formula	space group	system	theory	result
Al3 Ga2 N8 Sc3	P3m1, #156	substitutional In on the Ga site (In_Ga) (site 2 of 2), 1 in 6	r²SCAN	a-axis length 3.286 Å; c-axis length 20.99 Å; average distance from the dopant site to its 4 nearest neighbors 2.146 Å; relative change in volume per atom 1.319 %
ScZr3N4	Pm-3m	-	N12	volume per atom 11.5 Å³/atom
Ba1 Ni2 Si1	P63/mmc, #194	-	r²SCAN+rVV10	volume per atom 19.5 Å³/atom
MnTe2 (manganese ditelluride)	Cmcm, #63	-	PBEsol+DMFT	highest long-lived on-site d-electron moment in the paramagnetic (PM) phase 3.328 μ_B; maximum instantaneous local moment of a d shell 3.520 μ_B
Ba1 Ge3 Ir1	I4mm, #107	substitutional Sb on the Ge site (Sb_Ge) (4-fold site), 1 in 15	r²SCAN	density of states N(E) averaged over approximately EF ± 0.4 eV 0.351 states/eV per atom
U3Si (triuranium silicide)	I4/mcm, #140	(101) surface, 7.3 Å film	GGA-PBEsol	E_vac − EF 3.43 eV
As1 Ga1 Sn2	I-42d, #122	-	BEEF-vdW	E_form -0.05 eV atom⁻¹
Mo1 S4 W1	Cmm2, #35	2D sheet, 4 layers	PET-MAD-S 1.6+D3(BJ) (machine-learned potential)	cleavage energy Ecl 0.57 J m-2